DFT results

r2SCAN meta-GGA predicts that NbIr₂Cu in I4/mmm has a free-carrier plasma frequency of 5.69 eV, a √⟨v_F²⟩ of 5.92 ×10⁵ m/s, a ρλ of 9.49 ×10⁻¹⁶ Ω m², a min. plasma freq. of 4.98 eV, a ħω_p (max) of 6.89 eV and a resistivity × MFP along the best axis of 6.62 ×10⁻¹⁶ Ω m².
r2SCAN meta-GGA gives Ca₂Pt₃Si in P6₃/mmc a DOS at EF with SOC of 0.47 per eV per atom and an atomisation energy per atom including spin-orbit effects of 5.05 eV per atom.
r2SCAN with spin–orbit coupling gives RbMnInCl₄ in P2₁/m a magneto-crystalline anisotropy energy density K_MCA of 0.0060 MJ/m³ and a magneto-crystalline anisotropy energy E_MCA of 0.0078 meV per magnetic atom.
When CuNiO2 (phase not stated) is measured, the band gap is 2.4 eV (sol-gel film on p-Si). HSE06 hybrid DFT predicts that CuNiO₂ in C2/m has a theoretical band gap Eg of 3.02 eV.
r2SCAN meta-GGA gives ZrFeAl4 in Pmma a mean Zr Bader volume of 16.5 Å^3, a mean Fe Bader volume of 30.1 Å^3 and a mean Al Bader volume of 12.1 Å^3.
r2SCAN meta-GGA predicts that SrF₃ in P2₁/m has a largest sphere-integrated spin magnetic moment of 0.46 μ_B.
r2SCAN meta-GGA predicts that YBC in C2/m has a DOS at the Fermi level of 0.21 per eV per atom.
r2SCAN meta-GGA gives Ba6MgZn5 in Cmmm a real part of the dielectric constant at a wavelength of 633 nm of -2.1 and an ε″(633 nm) of 13.
r2SCAN meta-GGA predicts that BaMg₂PdAl in P4/mmm has a number of electrons in occupied 5p states per Ba atom of 6.0, a centroid of the occupied Ba 5p PDOS (EF = 0) of -14.07 eV, a number of electrons in occupied 4d states per Pd atom of 9.6, a centroid of the occupied Pd 4d PDOS (EF = 0) of -3.88 eV, a number of electrons in occupied 3p states per Al atom of 2.9 and a centroid of the occupied Al 3p PDOS (EF = 0) of -2.02 eV.
r2SCAN+rVV10 predicts that Au₂SiTe₄ in I4̄2m has a centroid of the occupied Te 5p PDOS (EF = 0) of -3.12 eV.
r2SCAN+rVV10 predicts that C₁₁H₁₅NO₄ in P2₁ has a theoretical minimum direct band gap of 3.68 eV.
HSE06 hybrid DFT gives Zr₂CI₂ in P3̄m1 a theoretical SOC-corrected band gap of 0.00 eV.